Calculated properties

β-MoSi2 (P6222), interstitial As / DD-RSH-CAM / nearest-neighbor As-Si distance (charge state -1): 2.12 angstrom
the reaction Ir(MeCp)(cod)(g) + 28 HCOOH(g) → Ir(s) + 42 CO(g) + 47/2 H2(g) + 14 H2O(g), cod: 1,5-cyclooctadiene / rev-vdW-DF2 (remark: this method missed its lab check, putting depositions too far uphill) / reaction energy (electronic): 45.69 eV / Gibbs free energy of reaction at 200 °C and 1 bar partial pressure of each gas: 4.10 eV / Gibbs free energy of reaction at 300 °C and 1 bar partial pressure of each gas: -3.07 eV / Gibbs free energy of reaction at 400 °C and 1 bar partial pressure of each gas: -10.27 eV
Ge(100)-2×1 covered by OH and H (one each per dimer), same-side OH arrangement along the dimer row, reaction O-H* + MoO2Cl2 → O-MoO2Cl* + HCl (first ligand exchange), 1.28 nm² slab cell / r2SCAN+rVV10 / r(Mo-O), bond formed, in the product geometry: 1.85 angstrom
the aqueous cleavage of the Ge-N bond of Ge(OH)3-NHGe(OH)3 (a cluster model of the oxidised surface of a nitride of Ge) by acid hydrolysis with H3O⁺, 3 further explicit waters, etchant at 1 mol/L, associative path / ωB97M-V/SMD//B3LYP-D4 (remark: this method missed its lab check) / G_rel of the reactant complex (RC) at 25 °C, with the infinitely separated reactants set to zero: 17.9 kJ/mol / Gibbs free energy change at 25 °C from the separated reactants to transition state 1 (Ge-O bond-forming step): 26.7 kJ/mol / free energy of the adduct intermediate relative to the isolated reactants at 25 °C: 12.9 kJ/mol / ΔG(separated reactants → TS2) for Ge–N bond cleavage with transfer of hydrogen at 25 °C: 39.0 kJ/mol / ΔG_PC relative to isolated reactants (T = 25 °C): -19.4 kJ/mol
lanthanum and germanium co-doped monoclinic ZrO₂ (P21/c) on 6.25% and 3.12% of cation sites respectively, with 1.56% of O sites vacant for charge compensation, zero pressure, one Zr₂₉La₂GeO₆₃ SQS / r2SCAN+rVV10 (remark: not checked against measurements) / B_H: 153 GPa / G_H: 80 GPa
Pca2_1 ZrO₂ (111) slab in vacuum (5 cation layers), bare slab, in-plane cell relaxed, areas taken before relaxation, polar axis [001] / r2SCAN+rVV10 (remark: not checked against measurements) / mean bond distance from O to its 2 nearest-neighbor cations at the surface the polarization points away from: 1.99 angstrom / average Bader charge of O bonded to 2 cations at the negative polar face: -1.25 e / mean bond distance from O to its 3 nearest-neighbor cations at the surface the polarization points away from: 2.14 angstrom / average Bader charge of O bonded to 3 cations at the negative polar face: -1.34 e / mean bond distance from O to its 4 nearest-neighbor cations at the surface the polarization points away from: 2.20 angstrom / average Bader charge of O bonded to 4 cations at the negative polar face: -1.34 e
the gas-phase ion-pair formation e⁻ + SnH3Cl → SnH3⁺ + Cl⁻ + e⁻ / PBE0-D3(BJ)//ωB97X-D3(BJ) (remark: not checked against measurements) / minimum energy thermochemically required for the reaction at 0 K: 8.03 eV
clean (111) surface of aluminum, C atom (bonded to 2 C and N) of intact adsorbed aniline, 0.91 nm⁻² coverage / r2SCAN ΔSCF on r2SCAN+rVV10 geometries (remark: its lab check passed, but had no case like this) / carbon 1s electron binding energy below the Fermi level after calibration against a single experimental peak: 286.12 eV
amorphous ternary oxide containing gallium and zinc in a mole ratio of 5 to 1, Ga atom (neighbours O at 1.86, 1.86, 1.88 and 1.89 Å; nearest metal Ga at 3.09 Å; 4.24 Å from the defect) at an O vacancy (charge +1; the missing O was bonded to 2 Ga and 2 Zn; nearest metals Ga at 1.8 Å, Zn at 2.0 Å, Zn at 2.2 Å, Ga at 2.3 Å and Ga at 3.2 Å) / LAK on r2SCAN geometries (remark: a learned potential made the glass; this form is never the stable one in HSE06) / site-projected s spin magnetisation (PAW sphere): 0.004 electrons / p spin population ρ_p inside the atom's PAW sphere: 0.002 electrons / d spin density integrated over the atom's PAW sphere: 0.001 electrons
aqueous conversion of [Zn(C3H2O4)2(H2O)]²⁻ (trigonal bipyramidal, singlet, ligand bound by 4 carboxyl O) to [Zn(C3H2O4)2(H2O)2]²⁻ (trigonal bipyramidal, singlet, ligand bound by 3 carboxyl O), balanced by liquid water; ligand, in any protonation state: malonate / ωB97M-V/SMD//B3LYP-D4 with no outer waters (remark: not checked against measurements) / standard free energy change ΔG° at 25 °C: 19.4 kJ/mol
second intermediate in the aqueous cleavage of the Si-O bond of SiF3-OSi(OH)3 (a cluster model of SiO2) by H3PO4 with H3O⁺, 3 further explicit waters, etchant at 1 mol/L, its parts already together, associative path; at this point: adduct / ωB97M-V/SMD//B3LYP-D4 / Wiberg bond order between the central Si and the leaving O: 0.55 / charge of the central Si in Knizia's intrinsic atomic orbital scheme: 1.96 e / IAO charge q(O) of the leaving atom: -1.02 e
OH-terminated amorphous Al₂O₃ (7.2 OH nm⁻²), Br atom (bonded to Si; Br-Si 2.21 Å; one of 2 alike) of intact adsorbed SiBr4, 0.90 nm⁻² coverage / HSE06 ΔSCF on r2SCAN+rVV10 geometries (remark: not checked against measurements; one small patch, and a learned potential made the glass; the surface is metastable, as it has a lower form; at best metastable, as a reacted form is lower) / ΔE_B(Br 3d5/2) relative to Si-bonded Br in SiBr₄ gas: -1.93 eV
otherwise clean Si(001)-2×1 with its in-plane lattice constant strained by +3.0%, reaction H* + H* → H2(g) (recombinative desorption) at neighbouring atoms of two dimers in one row (Si-H and Si-H), 2.51 nm² slab cell / transition-state theory on RPBE//r2SCAN+rVV10 (remark: r2SCAN+rVV10 missed its lab check on barriers; a bare dimer is flat rather than buckled in some state; on this stretched face a flat dimer may be lower) / log10 k (k in s⁻¹) at 400 °C: -0.8 / log10 k (k in s⁻¹) at 600 °C: 2.6 / log10 k (k in s⁻¹) at 800 °C: 4.7 / log10 k (k in s⁻¹) at 1000 °C: 6.2
SiO2 (P3121), α-quartz structure, in tension along [2-1-13], other stresses relaxed / RPBE (remark: the indices depend on the axes' setting, which may be turned 180° about c from the usual one) / true tensile stress σ at ε = 17.5%: 28.9 GPa / true tensile stress σ at ε = 20%: 33.1 GPa / true tensile stress σ at ε = 22.5%: 37.0 GPa / true tensile stress σ at ε = 25%: 40.4 GPa / true tensile stress σ at ε = 27.5%: 42.7 GPa
gas-phase dissociation Ru(EtCp)Me(CO) → RuMe(CO) + EtCp / r2SCAN-D4//ωB97X-D3(BJ) (remark: not checked against measurements) / D_0: 3.64 eV
aqueous C6H20N4²⁺, singlet, protonated at amine N ×2; ligand, in any protonation state: triethylenetetramine / ωB97M-V/SMD//B3LYP-D4 with no outer waters / E_HOMO: -9.415 eV / LUMO energy (may be a diffuse state): 1.081 eV / continuum solvation energy: -800.3 kJ/mol / dipole moment μ about the centre of mass: 4.17 D
gaseous AlH2(NEt2), name: (diethylamido)dihydridoaluminium / ωB97X-D3(BJ) / energy of zero-point vibrations: 4.193 eV
reaction CoCl₃(g) + e⁻ → CoCl₂(g) + Cl⁻(g) / B2GP-PLYP-D3(BJ)//ωB97X-D3(BJ) (remark: not checked against measurements) / minimum energy thermochemically required for the reaction at 0 K: -1.86 eV
monoclinic (P21/c) Hf0.5Zr0.5O2 with Ba on 6.25% of the cation sites and Ta on 12.5% of the cation sites, stress-free, one quasi-random Hf13Zr13Ta4Ba2O64 cell / LDA / mean strain-clamped static permittivity, electronic plus ionic: 21.1 / minimum principal value of the static relative permittivity tensor at fixed strain: 16.6 / intermediate principal clamped static permittivity ε^S: 22.6 / greatest principal value of the static relative permittivity tensor at zero strain change: 23.9
R3m InGaZnO₄ with 25% of the In atoms replaced by Ti (3.1×10²¹ cm⁻³), ordered uncharged dopants in a crystal with separate gallium and zinc layers, r2SCAN-optimized lattice of the undoped material, spin-orbit effects ignored / r2SCAN (remark: not checked against measurements; dopant states pin the Fermi level, so the carrier count is an estimate) / Ti contribution to the conduction band minimum: 3.6 % / CBM spin splitting (minority − majority): 0.037 eV
bilayer of α-In2Se3 (fourfold side down) on α-In2Se3 (fourfold side up) in AcBbA AbBcA stacking, biaxial strain ε = +2%, site order: bottom to top, uppercase = anion / LDA (remark: not checked against measurements; a layer's own planes slip at some shifts, so it may keep its form only by symmetry) / E − E(AcBbA BcCaB): 97.54 meV per unit cell / spacing of the atomic planes bounding the van der Waals gap: 3.755 angstrom
polar orthorhombic (Pca21) HfO₂ with Mg on 3.12% of the cation sites and compensating vacancies on 1.56% of the O sites, -3% biaxial strain relative to the polar phase's (001) plane, lowest-energy orientation for this phase, one Hf₃₁MgO₆₃ SQS cell / r2SCAN (remark: not checked against measurements) / energy above the polar Pca2_1 film: -61.4 meV per formula unit
isolated neutral Se–Cd atom pair, lowest-energy state found, classical scattering from the repulsive branch, as a function of c.m. collision energy / scalar-relativistic r2SCAN (remark: not checked against measurements) / diffusion cross-section Q⁽¹⁾ at E = 100 eV: 4.56 Å² / diffusion cross-section Q⁽¹⁾ at E = 300 eV: 2.96 Å² / diffusion cross-section Q⁽¹⁾ at E = 1000 eV: 1.67 Å² / diffusion cross-section Q⁽¹⁾ at E = 3000 eV: 0.870 Å²
gas-phase reaction AuMe3(N2) → AuMe3 + N2 / PBE0-D3(BJ) (remark: this method missed its lab check) / bond-breaking enthalpy at 298 K: 32.3 kJ/mol / entropy change of the reaction at 298 K and 1 bar: 145 J/(mol K)